Crystal	Symmetry	System	Theory	Remark	Result
the reaction CH3NH2* → CH2NH2* + H* on Cu(111)	-	-	optB88-vdW//rev-vdW-DF2	not checked against measurements	reaction energy at infinite separation of the adsorbed species 0.99 eV
CH5N(aq)	-	singlet; ligand, in any protonation state: methylamine	B3LYP-D4/C-PCM with 12 explicit outer waters	-	mean count of donated hydrogen bonds to outer-sphere water 0.7; average number of HBs accepted from the outer solvating waters 1
amorphous In-Ga-Zn-O (In:Ga:Zn = 2:1:1)	-	17 non-hydroxyl O atoms (those within 4 Å of the defect) at an O vacancy holding two H (charge +2; as one H on metal and a hydroxyl; the missing O was bonded to 3 In; nearest metals In at 1.9 Å, In at 2.1 Å, In at 2.3 Å, In at 3.1 Å and Ga at 3.3 Å)	r2SCAN	not checked against measurements; a learned potential made the glass; without the cell's charged background, about 0.2 eV higher per unit of positive charge	average initial-state O 1s core-level binding energy shift relative to the same atoms in the defect-free structure 0.21 eV
MnCl2(10-14)	-	reaction Mn* + 2 Cl* + 2 Hhfac(g) → Mn vacancy + Mn(hfac)2(g) + 2 HCl(g) at a top Mn atom (originally bonded to 5 Cl), 1.58 nm^2 surface supercell	r2SCAN+rVV10	this method missed its lab check on which materials etch	net reaction energy per atom removed 2.35 eV
SnS-type GeS monolayer	-	strained by +2% along armchair and clamped along zigzag, atoms relaxed from a polar structure	HSE06 on r2SCAN+rVV10 geometries	not checked against measurements	valence band maximum at the Γ point with respect to the top-surface vacuum level -5.600 eV; conduction band minimum at 0.75 of the way along Γ–Y relative to the top vacuum level -3.144 eV
clean tungsten (110) surface	-	reaction HfCp(NMe2)3 → Hf(C5H5)(NMe2)2* + NMe2* (HfCp(NMe2)3 = (cyclopentadienyl)tris(dimethylamido)hafnium) at a full inhibitor layer of methanesulfonic acid (bound by MeSO3H → CH3SO3* + ½ H2; 6.1 per nm²), less one molecule per cell,, 1.48 nm² supercell, gas pressure 10 Pa	transition-state theory on optB88-vdW//r2SCAN+rVV10	not checked against measurements; a lower path may exist; from a constrained structure, not a true saddle; the final products' energy is unknown; the inhibitors move aside, over an unknown barrier; with estimated vibrations	log10(r_net / s⁻¹) per site at 150 °C, competing reactions neglected -68.0; log10(r_net / s⁻¹) per site at 250 °C, competing reactions neglected -56.4; log10(r_net / s⁻¹) per site at 350 °C, competing reactions neglected -48.5
C14 HfOs2	-	r²SCAN geometry	LAK	-	G/A (ballistic) across (0001) 0.607 ×10¹⁵ S/m²; G/A (ballistic) across (10-10) 0.392 ×10¹⁵ S/m²; G/A (ballistic) across (11-20) 0.396 ×10¹⁵ S/m²; G/A (ballistic) across (10-11) 0.463 ×10¹⁵ S/m²
the reaction SiN(C(CH3)(NCH(CH3)2))(CH(CH3)2)* → iPr-amd* + Si* on Ni/Si-terminated NiSi(111)	-	iPr-amd: N,N'-diisopropylacetamidinate	harmonic transition-state theory on RPBE//rev-vdW-DF2	the barrier may be too low, as DFT didn't follow the whole path	decadic logarithm of the forward rate coefficient in s⁻¹ at 200 °C 3.6; decadic logarithm of the forward rate coefficient in s⁻¹ at 300 °C 5.2; decadic logarithm of the forward rate coefficient in s⁻¹ at 400 °C 6.4; log₁₀(k_−1/s⁻¹), reverse step, per site with θ = 1 for each reacting adsorbate, T = 300 °C 6.0
otherwise H-covered Si(110)	-	reaction SnH4(g) → SnH3* + H* (dissociative adsorption) at two bonded surface atoms (bare Si and bare Si), 1.25 nm² cell	r2SCAN+rVV10	-	zero-point vibrational energy (ZPVE) correction to the barrier height, measured from the adsorbed state 0.00 eV; zero-point vibrational energy (ZPVE) correction to the TS energy, relative to the separated reactants 0.04 eV; ZPE(adsorbed state before reaction) − ZPE(separated reactants) 0.05 eV; zero-point energy correction to the reaction energy from the separated reactants to the product 0.09 eV
amorphous In-Ga-Zn-O (In:Ga:Zn = 1:2:1)	-	Ga atom (bonded to 4 O; 3.73 Å from the defect) at an O vacancy holding one H (charge +1; as H on metal; the missing O was bonded to 3 In and 1 Ga; nearest metals In at 1.9 Å, In at 2.5 Å, In at 2.6 Å, Ga at 2.7 Å and Zn at 3.0 Å)	r2SCAN	not checked against measurements; a learned potential made the glass; includes a lasting rearrangement of the glass; without the cell's charged background, about 0.2 eV higher per unit of positive charge; with the core hole its sign may differ	initial-state Ga 1s core-level shift (CLS) from the mean Ga binding energy in the defect-free film 0.17 eV; Ga 1s binding energy shift in the initial-state approximation, relative to the same atom without the defect 0.47 eV
amorphous In-Ga-Zn-O (In:Ga:Zn = 2:1:2)	-	Zn atom (bonded to 3 O and 1 H; to 4 O without the defect; 1.74 Å from the defect) at an O vacancy holding one H (charge -1; as H on metal; the missing O was bonded to 1 In, 1 Ga and 2 Zn; nearest metals Ga at 1.5 Å, In at 1.9 Å, Zn at 2.2 Å, In at 3.0 Å and In at 3.6 Å)	r2SCAN	such values missed their lab check; a learned potential made the glass; metals trap two of the electrons, and in HSE06 such forms are almost never as stable as charge +1	electric quadrupole interaction constant C_Q(⁶⁷Zn) 34.6 MHz; quadrupole asymmetry parameter η 0.12
TiN(001)/a-Al2O3/TiN(001) stack	-	Al atom (bonded to 6 O at 1.84 to 2.18 Å; 4.1 Å into the amorphous Al2O3 from the electrode's outer plane) in a stack	PBEsol ΔSCF on r2SCAN geometries	atoms' shifts narrowly missed their lab check; one small model of the interface; the stack has a lower, rebuilt form; the shift's zero is unsure by a few tenths of an eV; the frozen core made Al's shifts 12% off in test molecules	core-level shift (CLS) of Al 2p from its mean binding energy in amorphous Al2O3 between 3 and 5.5 Å from the metal 0.37 eV; Al 2p ΔBE (initial state only, vs. the a-Al2O3 average taken 3–5.5 Å from the metal) 0.41 eV; ΔBE(Al 2p) from final-state screening (vs. a-Al2O3 average at 3–5.5 Å from the metal) -0.04 eV
β-Si3N4(0001) with 6.0 NH2 and 6.0 NH per nm²	-	etch step (*N)2(*NH)Zr(NH2) + HF(g) → (*N)2(*NH)ZrF + NH3(g) (HF replacing NH2; Zr in place of the reacting Si atom; the site also has a dative bond to *NH), 1.50 nm² cell	rev-vdW-DF2//r2SCAN+rVV10	r2SCAN+rVV10 missed its lab check on barriers; a barrierless path may exist; a higher saddle may lie on the way; the saddle covers only a later part of the step; the saddle covers only part of the step; the saddle may be that of another motion	Ea,rev (from adsorbed products) 0.20 eV
hexagonal VSi2	-	monocrystalline with (10-11) top facet, current flow in the plane of that facet and normal to [-12-10], zero surface specularity	r2SCAN + a Boltzmann size-effect model	not checked against measurements; its bulk resistivity comes from a calculation that missed its lab check	thin-film resistivity at 295 K and 5 nm thickness 69.6 μΩ-cm; thin-film resistivity at 295 K and 10 nm thickness 56.0 μΩ-cm; thin-film resistivity at 295 K and 20 nm thickness 49.3 μΩ-cm
InMe3 adsorbed on bare TiN(111), ending in Ti	-	coverage 1.08 per nm², reacted: split into InCH3 (on Ti) and 2 × CH3 (on Ti), 2 In-C bonds opened	rev-vdW-DF2	the program warned about an electronic state; may include a change of the slab's magnetic state	closest bonding distance of adsorbate In to surface Ti 2.87 Å
aqueous cleavage of the Si-O bond of Si(OH)2-O in the ring Si(OH)2O(Si(OH)2O)3 (a cluster model of SiO2) by HF	-	3 added explicit waters, c(etchant) = 1 mol/L, along the associative path	r2SCAN-D4/SMD//B3LYP-D4	this method missed its lab check	Gibbs free energy of the product complex relative to the separated reactants at 25 °C -13.8 kJ mol⁻¹
perovskite SrTiO3 with 1 Ti replaced by Hf in a supercell of 4 formula units	-	vanishing stress tensor	HSE06 on r2SCAN+rVV10 geometries	not checked against measurements	E_form from 0.75 perovskite-type SrTiO3 and 0.25 perovskite-type SrHfO3 50.9 meV per formula unit
pair of neutral Be and Ir atoms in vacuum	-	lowest electronic state found, classical scattering, repulsive part of the potential, Ir projectile on a stationary Be target, lab-frame energy	scalar-relativistic r2SCAN	not checked against measurements	Sn(E = 2233 eV) 447 eV Å²; Sn(E = 6699 eV) 769 eV Å²; Sn(E = 22329 eV) 1210 eV Å²; Sn(E = 66986 eV) 1620 eV Å²
hydrogen-passivated Si0.5Ge0.5(100)-2×1 surface with a single H bonded to every dimer atom	-	etch step (*Si)Si(OH)3 + H2O(g) + H2O(g) → *SiH + H2O(g) + Si(OH)4(g) (H2O breaking the last Si-Si back bond, with a second H2O as the proton's relay; once the site has reacted with 2 H2O), Si site with initial bond lengths Si–O 1.63, 1.64, 1.65 Å and Si–Si 2.36 Å, 2.36 Å bond cleaved, 1.22 nm² cell	rev-vdW-DF2//r2SCAN+rVV10	not checked against measurements; may include the relief of strain in an etched pit; one random arrangement of the alloy	E(separated products) − E(separated reactants) -0.98 eV; reaction energy before product desorption (relative to isolated reactants) -1.71 eV; combined desorption energy of the two volatile products 0.73 eV
reaction Hdmap* → dmap* + H* on Ni(111)	-	Hdmap: 1-dimethylamino-2-propanol, dmap: 1-dimethylamino-2-propoxide	RPBE//rev-vdW-DF2	the reactant is unbound in this method, so this means little	reaction barrier measured from the adsorbed reactant 0.89 eV
HfSiO4	I41/amd	vacancy of O, charge 0, atom: Si with 3 O at 1.68 Å, 1.4 Å from the defect	PBEsol ΔSCF on r2SCAN geometries	such values missed their lab check; the frozen core may make Si's shifts 10 to 20% too large	ΔEB(Si 2p) relative to the perfect crystal -1.04 eV
Ir	Fm-3m	free-standing 0.67 nm thick (111) film, 3 atomic layers, with 7.8 F atoms/nm² adsorbed in an ordered layer on the top face, 300 K, current along [10-1]	r2SCAN	not checked against measurements	ballistic Landauer conductance per unit width at μ − EF = -0.2 eV 14.0 G₀/nm; ballistic Landauer conductance per unit width at μ − EF = -0.1 eV 13.8 G₀/nm; ballistic Landauer conductance per unit width at μ − EF = +0.1 eV 13.9 G₀/nm; ballistic Landauer conductance per unit width at μ − EF = +0.2 eV 14.1 G₀/nm
amorphous In-Ga-Zn-O (In:Ga:Zn = 4:2:3)	-	O atom (bonded to 1 In and 2 Ga; 2.47 Å from the defect) at interstitial H (charge -1; as H on metal; nearest metals In at 1.9 Å, Ga at 2.0 Å, Ga at 2.1 Å, Ga at 2.8 Å and Zn at 3.4 Å)	r2SCAN	not checked against measurements; a learned potential made the glass; usually not the lowest form at this charge; without the cell's charged background, about 0.2 eV higher per unit of positive charge; with the core hole its sign may differ	initial-state O 1s core-level shift (CLS) from the mean O binding energy in the defect-free film -0.33 eV; O 1s binding energy shift in the initial-state approximation, relative to the same atom without the defect -0.13 eV
low-density a-InGaZnO4 (ρ = 4.75 g/cm³)	-	O atom (neighbours Ga at 1.85 Å (which has 4 O), Zn at 1.90 Å (4 O), Zn at 1.94 Å (4 O); 2.35 Å from the defect) at interstitial H (charge 0; as H on metal; nearest metals Zn at 1.8 Å, Zn at 1.8 Å, In at 2.7 Å, Ga at 2.9 Å and In at 3.1 Å)	HSE06 on r2SCAN geometries	a learned potential made the glass; the structure isn't a minimum in HSE06; this form is never the stable one in HSE06	A_iso(¹⁷O) -45.1 MHz; principal ¹⁷O hyperfine coupling constant of smallest magnitude -24.6 MHz; oxygen-17 principal hyperfine parameter A of intermediate magnitude -24.9 MHz; largest-magnitude principal component of the oxygen-17 hyperfine interaction -85.9 MHz